Relaxed structures from a DFT study of the reaction C5H5* → C5H4* + H* (ligand's decomposition on a metal; following CpH → C5H5* + H) on bare Al(111)

They can include metastable forms and reference structures, such as a clean host or a free molecule. Learned potentials proposed many of the starting structures, and made any amorphous part.

A slab (Al64C5H5), relaxed in r2SCAN+rVV10 with the first 32 atoms held:
74
Lattice="11.281 0 0 -5.6405 9.7696 0 0 0 22.5" pbc="T T F"
Al 0 1.628 6
Al 2.82 1.628 6
Al 5.641 1.628 6
Al 8.461 1.628 6
Al -1.41 4.071 6
Al 1.41 4.071 6
Al 4.23 4.071 6
Al 7.051 4.071 6
Al -2.82 6.513 6
Al 0 6.513 6
Al 2.82 6.513 6
Al 5.641 6.513 6
Al -4.23 8.956 6
Al -1.41 8.956 6
Al 1.41 8.956 6
Al 4.23 8.956 6
Al 1.41 0.814 8.303
Al 4.23 0.814 8.303
Al 7.051 0.814 8.303
Al 9.871 0.814 8.303
Al 0 3.257 8.303
Al 2.82 3.257 8.303
Al 5.64 3.257 8.303
Al 8.461 3.257 8.303
Al -1.41 5.699 8.303
Al 1.41 5.699 8.303
Al 4.23 5.699 8.303
Al 7.051 5.699 8.303
Al -2.82 8.141 8.303
Al 0 8.141 8.303
Al 2.82 8.141 8.303
Al 5.641 8.141 8.303
Al 2.822 0.014 10.591
Al 8.462 -0.001 10.583
Al 1.424 2.44 10.595
Al 7.06 2.446 10.565
Al 9.866 2.447 10.572
Al 4.214 2.451 10.612
Al -2.822 4.893 10.591
Al 0.002 4.883 10.578
Al 2.829 4.873 10.593
Al 5.63 4.877 10.589
Al -4.224 7.323 10.587
Al -1.418 7.324 10.59
Al 1.404 7.329 10.572
Al 4.236 7.331 10.57
Al 0.003 9.76 10.565
Al 5.64 9.762 10.57
Al -0.026 1.612 12.834
Al 5.672 1.613 12.812
Al 2.82 6.543 12.833
Al 8.465 1.626 12.895
Al -1.41 4.071 12.894
Al 1.416 4.065 12.931
Al 7.054 4.067 12.89
Al -2.821 6.515 12.91
Al 0.001 6.514 12.893
Al 5.637 6.519 12.886
Al -4.238 8.955 12.887
Al -1.403 8.957 12.888
Al 1.415 8.956 12.895
Al 4.225 8.957 12.895
Al 2.817 1.618 13.068
Al 4.231 4.076 13.054
C 2.717 1.984 15.502
C 3.991 2.598 15.524
C 3.818 3.998 15.501
H 4.938 2.08 15.577
C 1.744 3.03 15.592
C 2.411 4.253 15.586
H 2.526 0.935 15.684
H 0.677 2.887 15.693
H 4.598 4.727 15.677
H 1.955 5.228 15.691

A slab (Al64C5H5), relaxed in r2SCAN+rVV10 with the first 32 atoms held:
74
Lattice="11.281 0 0 -5.6405 9.7696 0 0 0 22.5" pbc="T T F"
Al 0 1.628 6
Al 2.82 1.628 6
Al 5.641 1.628 6
Al 8.461 1.628 6
Al -1.41 4.071 6
Al 1.41 4.071 6
Al 4.23 4.071 6
Al 7.051 4.071 6
Al -2.82 6.513 6
Al 0 6.513 6
Al 2.82 6.513 6
Al 5.641 6.513 6
Al -4.23 8.956 6
Al -1.41 8.956 6
Al 1.41 8.956 6
Al 4.23 8.956 6
Al 1.41 0.814 8.303
Al 4.23 0.814 8.303
Al 7.051 0.814 8.303
Al 9.871 0.814 8.303
Al 0 3.257 8.303
Al 2.82 3.257 8.303
Al 5.64 3.257 8.303
Al 8.461 3.257 8.303
Al -1.41 5.699 8.303
Al 1.41 5.699 8.303
Al 4.23 5.699 8.303
Al 7.051 5.699 8.303
Al -2.82 8.141 8.303
Al 0 8.141 8.303
Al 2.82 8.141 8.303
Al 5.641 8.141 8.303
Al 2.818 0.016 10.592
Al 8.459 -0.001 10.584
Al 1.428 2.448 10.612
Al 4.215 2.439 10.598
Al 7.056 2.448 10.572
Al 9.861 2.446 10.565
Al -2.818 4.895 10.591
Al 0.01 4.877 10.587
Al 2.813 4.873 10.589
Al 5.64 4.883 10.579
Al -4.222 7.325 10.59
Al -1.416 7.324 10.586
Al 1.405 7.33 10.571
Al 4.237 7.329 10.572
Al 0.002 9.762 10.569
Al 5.637 9.76 10.565
Al -0.031 1.613 12.811
Al 5.667 1.615 12.83
Al 2.82 6.54 12.835
Al 8.458 1.63 12.896
Al -1.412 4.072 12.891
Al 4.224 4.064 12.931
Al 7.052 4.075 12.895
Al -2.818 6.522 12.909
Al 0.005 6.521 12.887
Al 5.64 6.514 12.894
Al -4.241 8.956 12.888
Al -1.401 8.959 12.885
Al 1.416 8.962 12.896
Al 4.223 8.956 12.896
Al 1.41 4.073 13.037
Al 2.823 1.613 13.093
C 2.915 1.97 15.485
C 1.649 2.604 15.528
C 1.844 4 15.523
H 0.694 2.1 15.578
C 3.904 3.001 15.585
C 3.254 4.234 15.598
H 3.091 0.92 15.677
H 4.968 2.842 15.679
H 1.075 4.742 15.691
H 3.725 5.201 15.71

A slab (Al64C5H5), relaxed in r2SCAN+rVV10 with the first 32 atoms held:
74
Lattice="11.281 0 0 -5.6405 9.7696 0 0 0 22.5" pbc="T T F"
Al 0 1.628 6
Al 2.82 1.628 6
Al 5.641 1.628 6
Al 8.461 1.628 6
Al -1.41 4.071 6
Al 1.41 4.071 6
Al 4.23 4.071 6
Al 7.051 4.071 6
Al -2.82 6.513 6
Al 0 6.513 6
Al 2.82 6.513 6
Al 5.641 6.513 6
Al -4.23 8.956 6
Al -1.41 8.956 6
Al 1.41 8.956 6
Al 4.23 8.956 6
Al 1.41 0.814 8.303
Al 4.23 0.814 8.303
Al 7.051 0.814 8.303
Al 9.871 0.814 8.303
Al 0 3.257 8.303
Al 2.82 3.257 8.303
Al 5.64 3.257 8.303
Al 8.461 3.257 8.303
Al -1.41 5.699 8.303
Al 1.41 5.699 8.303
Al 4.23 5.699 8.303
Al 7.051 5.699 8.303
Al -2.82 8.141 8.303
Al 0 8.141 8.303
Al 2.82 8.141 8.303
Al 5.641 8.141 8.303
Al -0.004 0.022 10.582
Al 2.825 0.018 10.577
Al 5.644 -0.001 10.593
Al -1.393 2.431 10.584
Al 1.406 2.426 10.613
Al 4.219 2.434 10.582
Al 7.051 2.449 10.589
Al 0.004 4.885 10.566
Al 2.817 4.884 10.568
Al 5.648 4.888 10.577
Al 8.454 4.887 10.576
Al -1.415 7.327 10.592
Al 1.411 7.327 10.596
Al 4.236 7.326 10.592
Al 7.05 7.318 10.57
Al 2.817 9.768 10.593
Al -1.433 4.084 12.822
Al 4.251 4.083 12.833
Al -4.231 8.924 12.796
Al 5.645 1.629 12.896
Al 8.456 1.629 12.895
Al 1.409 4.075 12.893
Al 7.05 4.074 12.893
Al -2.824 6.508 12.896
Al -0.004 6.511 12.906
Al 2.823 6.51 12.905
Al 5.642 6.507 12.895
Al -1.411 8.95 12.898
Al 1.409 8.951 12.92
Al 4.23 8.951 12.898
Al 2.838 1.62 13.032
Al -0.019 1.625 13.099
C 1.44 1.023 15.519
C 0.263 1.814 15.469
C 2.558 1.88 15.536
C 0.677 3.182 15.592
C 2.066 3.222 15.624
H -4.168 9.713 15.562
H -0.735 1.448 15.676
H 3.581 1.571 15.705
H 0.015 4.032 15.678
H 2.675 4.109 15.728

A slab (Al64C5H5), relaxed in r2SCAN+rVV10 with the first 32 atoms held:
74
Lattice="11.281 0 0 -5.6405 9.7696 0 0 0 22.5" pbc="T T F"
Al 0 1.628 6
Al 2.82 1.628 6
Al 5.64 1.628 6
Al 8.461 1.628 6
Al -1.41 4.071 6
Al 1.41 4.071 6
Al 4.23 4.071 6
Al 7.051 4.071 6
Al -2.82 6.513 6
Al 0 6.513 6
Al 2.82 6.513 6
Al 5.64 6.513 6
Al -4.23 8.956 6
Al -1.41 8.956 6
Al 1.41 8.956 6
Al 4.23 8.956 6
Al 1.41 0.814 8.303
Al 4.23 0.814 8.303
Al 7.051 0.814 8.303
Al 9.871 0.814 8.303
Al 0 3.257 8.303
Al 2.82 3.257 8.303
Al 5.64 3.257 8.303
Al 8.461 3.257 8.303
Al -1.41 5.699 8.303
Al 1.41 5.699 8.303
Al 4.23 5.699 8.303
Al 7.051 5.699 8.303
Al -2.82 8.141 8.303
Al 0 8.141 8.303
Al 2.82 8.141 8.303
Al 5.64 8.141 8.303
Al 2.828 0.018 10.606
Al 5.633 0.004 10.585
Al 8.466 0.004 10.572
Al 11.272 0.003 10.568
Al 1.425 2.434 10.597
Al 4.219 2.427 10.606
Al 7.046 2.442 10.58
Al -1.41 2.451 10.589
Al -2.814 4.881 10.591
Al -0.007 4.88 10.589
Al 2.813 4.891 10.568
Al 5.647 4.889 10.569
Al -1.412 7.332 10.581
Al 1.409 7.321 10.572
Al 4.229 7.328 10.584
Al 7.05 7.32 10.569
Al 4.226 4.104 12.822
Al -4.261 8.943 12.822
Al 1.43 8.944 12.841
Al -0.004 1.623 12.888
Al 8.462 1.627 12.891
Al -1.413 4.072 12.909
Al 1.413 4.077 12.888
Al 7.048 4.074 12.893
Al -2.824 6.514 12.893
Al 0.001 6.513 12.891
Al 2.82 6.52 12.896
Al 5.636 6.516 12.895
Al 4.224 8.952 12.896
Al 5.642 1.626 12.955
Al -1.407 8.956 12.957
Al 2.818 1.63 13.14
C 3.104 1.467 15.44
C 3.259 0.048 15.558
C 5.342 0.987 15.634
C 4.416 2.029 15.56
H 4.642 3.084 15.621
H -3.19 9.103 15.618
C -1.019 9.523 15.632
H 2.189 2.001 15.664
H 6.408 1.094 15.773
H -0.589 8.541 15.772

A slab (Al64C5H5), relaxed in r2SCAN+rVV10 with the first 32 atoms held:
74
Lattice="11.281 0 0 -5.6405 9.7696 0 0 0 25" pbc="T T F"
Al 0 1.628 6
Al 2.82 1.628 6
Al 5.64 1.628 6
Al 8.461 1.628 6
Al -1.41 4.071 6
Al 1.41 4.071 6
Al 4.23 4.071 6
Al 7.051 4.071 6
Al -2.82 6.513 6
Al 0 6.513 6
Al 2.82 6.513 6
Al 5.64 6.513 6
Al -4.23 8.956 6
Al -1.41 8.956 6
Al 1.41 8.956 6
Al 4.23 8.956 6
Al 1.41 0.814 8.303
Al 4.23 0.814 8.303
Al 7.051 0.814 8.303
Al 9.871 0.814 8.303
Al 0 3.257 8.303
Al 2.82 3.257 8.303
Al 5.64 3.257 8.303
Al 8.461 3.257 8.303
Al -1.41 5.699 8.303
Al 1.41 5.699 8.303
Al 4.23 5.699 8.303
Al 7.051 5.699 8.303
Al -2.82 8.141 8.303
Al 0 8.141 8.303
Al 2.82 8.141 8.303
Al 5.64 8.141 8.303
Al 2.828 0.018 10.605
Al 5.633 0.005 10.584
Al 8.466 0.004 10.572
Al 11.273 0.004 10.568
Al 1.425 2.433 10.596
Al 4.219 2.426 10.606
Al 7.045 2.442 10.581
Al -1.411 2.451 10.589
Al -2.814 4.882 10.591
Al -0.007 4.879 10.589
Al 2.813 4.891 10.568
Al 5.647 4.889 10.568
Al -1.412 7.331 10.58
Al 1.409 7.321 10.572
Al 4.23 7.328 10.584
Al 7.05 7.32 10.569
Al 4.227 4.104 12.822
Al -4.26 8.942 12.823
Al 1.433 8.943 12.841
Al -0.003 1.622 12.888
Al 8.462 1.627 12.892
Al -1.411 4.071 12.911
Al 1.415 4.076 12.887
Al 7.05 4.075 12.892
Al -2.823 6.514 12.893
Al 0.002 6.513 12.891
Al 2.821 6.519 12.894
Al 5.636 6.515 12.895
Al 4.226 8.952 12.894
Al 5.642 1.625 12.96
Al -1.406 8.956 12.953
Al 2.818 1.63 13.137
C 3.111 1.471 15.44
C 3.266 0.054 15.56
C 5.349 0.991 15.623
C 4.422 2.033 15.553
H 4.649 3.089 15.612
H -3.183 9.108 15.622
C -1.012 9.528 15.627
H 2.196 2.007 15.664
H 6.416 1.098 15.76
H -0.581 8.546 15.767

A slab (Al64C5H5), relaxed in r2SCAN+rVV10 with the first 32 atoms held:
74
Lattice="11.281 0 0 -5.6405 9.7696 0 0 0 25" pbc="T T F"
Al 0 1.628 6
Al 2.82 1.628 6
Al 5.64 1.628 6
Al 8.461 1.628 6
Al -1.41 4.071 6
Al 1.41 4.071 6
Al 4.23 4.071 6
Al 7.051 4.071 6
Al -2.82 6.513 6
Al 0 6.513 6
Al 2.82 6.513 6
Al 5.64 6.513 6
Al -4.23 8.956 6
Al -1.41 8.956 6
Al 1.41 8.956 6
Al 4.23 8.956 6
Al 1.41 0.814 8.303
Al 4.23 0.814 8.303
Al 7.051 0.814 8.303
Al 9.871 0.814 8.303
Al 0 3.257 8.303
Al 2.82 3.257 8.303
Al 5.64 3.257 8.303
Al 8.461 3.257 8.303
Al -1.41 5.699 8.303
Al 1.41 5.699 8.303
Al 4.23 5.699 8.303
Al 7.051 5.699 8.303
Al -2.82 8.141 8.303
Al 0 8.141 8.303
Al 2.82 8.141 8.303
Al 5.64 8.141 8.303
Al 11.27 0.001 10.543
Al -1.412 2.449 10.568
Al 1.421 2.435 10.56
Al 4.235 2.408 10.625
Al 7.042 2.426 10.561
Al -2.811 4.878 10.575
Al 0.002 4.88 10.569
Al 2.83 4.872 10.568
Al 5.663 4.88 10.581
Al -4.2 7.312 10.58
Al 1.409 7.311 10.566
Al 4.238 7.318 10.582
Al 2.824 9.762 10.557
Al 5.604 0.001 10.668
Al -1.423 7.342 10.682
Al -2.777 9.763 10.661
Al 8.484 1.639 12.842
Al -0.041 1.654 12.841
Al 1.439 8.908 12.825
Al -4.335 8.984 12.763
Al -1.403 4.09 12.886
Al 1.413 4.076 12.857
Al 4.248 4.078 12.859
Al 7.078 4.084 12.875
Al 0.078 6.469 12.875
Al 2.857 6.497 12.886
Al 5.657 6.508 12.895
Al 4.202 8.964 12.885
Al 2.753 1.669 12.983
Al 5.712 1.684 12.985
Al -2.823 6.469 12.972
Al -1.407 8.769 13.259
H -2.353 7.517 14.256
C 4.219 0.461 14.636
C 3.081 1.188 15.144
C 5.358 1.19 15.144
H 2.074 0.785 15.175
H 6.363 0.786 15.18
C 3.529 2.269 15.959
C 4.909 2.27 15.958
H 2.887 2.962 16.484
H 5.55 2.965 16.482

A slab (Al64C5H5), relaxed in r2SCAN+rVV10 with the first 32 atoms held:
74
Lattice="11.281 0 0 -5.6405 9.7696 0 0 0 25" pbc="T T F"
Al 0 1.628 6
Al 2.82 1.628 6
Al 5.64 1.628 6
Al 8.461 1.628 6
Al -1.41 4.071 6
Al 1.41 4.071 6
Al 4.23 4.071 6
Al 7.051 4.071 6
Al -2.82 6.513 6
Al 0 6.513 6
Al 2.82 6.513 6
Al 5.64 6.513 6
Al -4.23 8.956 6
Al -1.41 8.956 6
Al 1.41 8.956 6
Al 4.23 8.956 6
Al 1.41 0.814 8.303
Al 4.23 0.814 8.303
Al 7.051 0.814 8.303
Al 9.871 0.814 8.303
Al 0 3.257 8.303
Al 2.82 3.257 8.303
Al 5.64 3.257 8.303
Al 8.461 3.257 8.303
Al -1.41 5.699 8.303
Al 1.41 5.699 8.303
Al 4.23 5.699 8.303
Al 7.051 5.699 8.303
Al -2.82 8.141 8.303
Al 0 8.141 8.303
Al 2.82 8.141 8.303
Al 5.64 8.141 8.303
Al 2.814 4.894 10.543
Al 2.853 0.013 10.625
Al 8.474 0.009 10.566
Al -1.404 2.443 10.569
Al 1.422 2.436 10.56
Al -2.809 4.88 10.575
Al -0.006 4.883 10.568
Al 5.669 4.866 10.581
Al -4.215 7.31 10.581
Al -1.4 7.343 10.562
Al 1.419 7.328 10.558
Al 4.242 7.325 10.582
Al -5.624 9.767 10.568
Al 5.622 0.031 10.669
Al 4.258 2.408 10.662
Al 7.032 2.446 10.682
Al 1.368 4.093 12.84
Al 4.154 4.147 12.763
Al 0.003 6.487 12.843
Al 1.465 8.954 12.824
Al -0.004 1.623 12.858
Al 8.537 1.583 12.875
Al -1.423 4.054 12.886
Al -2.818 6.483 12.875
Al 2.798 6.534 12.886
Al 5.653 6.502 12.895
Al -4.229 8.936 12.858
Al 4.262 8.931 12.887
Al 2.749 1.667 12.982
Al 7.088 4.095 12.974
Al -1.424 8.866 12.985
Al 5.802 1.72 13.261
H 6.417 3.165 14.259
C 4.53 0.999 14.637
C 3.329 1.622 15.142
C -1.173 9.418 15.144
H 3.178 2.696 15.177
H -0.32 8.75 15.184
C 2.617 0.694 15.956
C -2.335 9.267 15.956
H 1.696 0.903 16.483
H -2.616 8.365 16.48

A slab (Al64C5H5), relaxed in r2SCAN+rVV10 with the first 32 atoms held:
74
Lattice="11.281 0 0 -5.6405 9.7696 0 0 0 25" pbc="T T F"
Al 0 1.628 6
Al 2.82 1.628 6
Al 5.64 1.628 6
Al 8.461 1.628 6
Al -1.41 4.071 6
Al 1.41 4.071 6
Al 4.23 4.071 6
Al 7.051 4.071 6
Al -2.82 6.513 6
Al 0 6.513 6
Al 2.82 6.513 6
Al 5.64 6.513 6
Al -4.23 8.956 6
Al -1.41 8.956 6
Al 1.41 8.956 6
Al 4.23 8.956 6
Al 1.41 0.814 8.303
Al 4.23 0.814 8.303
Al 7.051 0.814 8.303
Al 9.871 0.814 8.303
Al 0 3.257 8.303
Al 2.82 3.257 8.303
Al 5.64 3.257 8.303
Al 8.461 3.257 8.303
Al -1.41 5.699 8.303
Al 1.41 5.699 8.303
Al 4.23 5.699 8.303
Al 7.051 5.699 8.303
Al -2.82 8.141 8.303
Al 0 8.141 8.303
Al 2.82 8.141 8.303
Al 5.64 8.141 8.303
Al 2.813 4.894 10.547
Al 0.003 0.01 10.575
Al 2.847 0.02 10.624
Al 8.467 0.017 10.575
Al 1.419 2.441 10.567
Al 7.032 2.444 10.628
Al -1.415 2.452 10.589
Al -2.805 4.885 10.569
Al -0.009 4.881 10.568
Al 5.655 4.87 10.603
Al -4.221 7.319 10.577
Al -1.41 7.345 10.564
Al 1.415 7.335 10.555
Al 4.239 7.327 10.583
Al 5.618 0.025 10.658
Al 4.248 2.414 10.707
Al 4.184 4.151 12.821
Al 0.013 6.492 12.842
Al 1.472 8.925 12.816
Al -0.027 1.638 12.879
Al 8.479 1.628 12.915
Al -1.398 4.073 12.892
Al 1.389 4.098 12.85
Al 7.116 4.096 12.901
Al -2.817 6.488 12.876
Al 2.816 6.525 12.898
Al 5.653 6.524 12.887
Al -4.237 8.947 12.863
Al 4.248 8.956 12.898
Al 2.735 1.664 12.999
Al -1.437 8.859 12.987
Al 5.756 1.608 13.136
H 5.643 3.428 13.797
C 4.555 0.968 14.62
C 3.371 1.614 15.139
C -1.156 9.398 15.15
H 3.24 2.69 15.176
H -0.316 8.713 15.17
C 2.665 0.707 15.985
C -2.302 9.273 15.988
H 1.759 0.937 16.527
H -2.582 8.382 16.533
